Cr2TiO5 (C2/c)
functional: r²SCAN+U
highest spin moment in any atom-centred sphere: 2.36 μ_B
energy difference E_non-AM − EAM between the most stable non-altermagnetic and altermagnetic orders: -11 meV per magnetic atom

Ce2LaRb3Te6 (C2/m)
functional: r²SCAN+rVV10
E_f: -1.69 eV atom⁻¹

SnTlCaNa (F-43m)
functional: r²SCAN shifted to the HSE06 gap
remark: The value of refractive_index_at_long_wavelengths lies beyond what a crystal can have, so it's doubtful
long-wavelength refractive index: 9.39
high-frequency dielectric constant ε∞: 88.2
optical constant n at 589 nm: 0.78
photon energy at which the direct absorption coefficient reaches 1 μm⁻¹: 0.54 eV
calculated absorption threshold measured from the band-gap energy: 0.18 eV
photon energy at which the direct absorption coefficient reaches 10 μm⁻¹: 0.63 eV

Gd2TeSe2 (Immm)
functional: r²SCAN+rVV10
⟨μ_spin(Gd)⟩ including induced moments: 7 μ_B

Y3IrCu2Al3 (P-62m)
functional: r²SCAN
mean Bader atomic volume of yttrium: 15.9 Å³
mean Bader atomic volume of iridium: 36.8 Å³
mean Bader atomic volume of copper: 24.6 Å³
mean Bader atomic volume of aluminum: 13.3 Å³

Na2HgAuBr6 (P1)
functional: r²SCAN+rVV10
conduction-band effective mass: 6.90 m_0

Sr(ClO4)2·4H2O (P-1)
functional: r²SCAN with spin–orbit coupling
spin-orbit-induced spin splitting in the valence band: 0.00 meV
spin-splitting parameter α of the valence band: 0.00 eV Å
spin splitting of the conduction band: 0.00 meV
spin-splitting strength α in the conduction band: 0.00 eV Å

gold(I) phosphide (Pmmn)
functional: r²SCAN
mean atoms-in-molecules (AIM) charge on Au: -0.04 e
mean atoms-in-molecules (AIM) charge on P: 0.11 e

AmCu3Te3 (R-3)
functional: r²SCAN
minimum Cu–Te interatomic distance: 2.58 Å
minimum Am–Te interatomic distance: 3.14 Å

SnAg2Te2 (Pm)
functional: r²SCAN+rVV10
E_f: -0.07 eV atom⁻¹

LaRh (P63/mmc)
functional: r²SCAN
mean Bader atomic volume of lanthanum: 23.0 Å³
mean Bader atomic volume of rhodium: 26.5 Å³

K3Pr2YS6 (C2/m)
functional: r²SCAN+rVV10
number of electrons in occupied 3p states per K atom: 6.0
normalized first moment of the occupied K 3p projected density of states about the VBM: -12.59 eV
number of electrons in occupied 5d states per Pr atom: 1.8
number of electrons in occupied 4d states per Y atom: 1.7
number of electrons in occupied 3p states per S atom: 4.9
normalized first moment of the occupied S 3p projected density of states about the VBM: -1.26 eV